| compound | symmetry | theory | remark | total magnetic moment per atom [μ_B/atom] |
|---|---|---|---|---|
| SnNiLa2O6 | P2_1/c | r²SCAN | - | 0.00 |
| L12 YPt3 | Pm-3m | r²SCAN | - | 0.00 |
| P2I2Br2 | P-1 | rev-vdW-DF2 | - | 0.00 |
| OsSBr7 | Cm | r²SCAN+rVV10 | - | 0.00 |
| AlLi2NaF6 | I4_1/acd | r²SCAN+rVV10 | - | 0.00 |
| pyrochlore Ru2Bi2O7 | - | PBEsol | - | 0.00 |
| Y2Mo2O7 | Fd-3m | r²SCAN | - | 0.36 |
| SrOHF | P-42_1m | r²SCAN+rVV10 | - | 0.00 |
| RhTlK2F6 | R3 | PBEsol | - | 0.00 |
| MgGd3N | Pm-3m | r²SCAN | - | 4.54 |
| CdCaCs4Se4 | Pban | r²SCAN+rVV10 | - | 0.00 |
| W2Sr2Ba2Rb2O11 | P1 | PBEsol | - | 0.00 |
| YO | R-3m | PBE | - | 0.00 |
| RbOH·3H2O | Cm | r²SCAN | - | 0.00 |
| Cu2TiMg | P4/nmm | r²SCAN | - | 0.00 |
| AgSn2Se3 | C2/m | PBE | - | 0.00 |
| CaCu2Ge | P63/mmc | r²SCAN | - | 0.00 |
| Cs4KAu5 | R-3m | PBE | - | 0.00 |
| Ag2Te | Im-3m | PBE | - | 0.00 |
| LaF3 | P6_3/mmc | r²SCAN | - | 0.00 |
| NaSrAlH6 | F-43m | r²SCANh | - | 0.00 |
| Zr3I5Cl | P21/m | r²SCAN+rVV10 | - | 0.00 |
| MnHfSi2 | Pbam | r²SCAN | - | 0.00 |
| OsGe2 | P4/mmm | r²SCAN | - | 0.00 |
| TlZn2Sb2 | I4/mmm | r²SCAN | - | 0.00 |
| BaC6 | R-3m | r²SCAN | - | 0.00 |
| Cs2Ag2TiS4 | P42/mcm | PBE | - | 0.00 |
| Li4KBr5 | Cmc2_1 | r²SCAN+rVV10 | - | 0.00 |
| VCrAs2O6 | P-31c | r²SCAN+rVV10 | the magnetic order is undecided | 0.00 |
| Au2CaKP2 | P-3m1 | r²SCAN | - | 0.00 |
| VCsBr3 | P6_3/mmc | r²SCAN+rVV10 | - | 0.00 |
| Os2LaAs2 | I4/mmm | r²SCAN | - | 0.00 |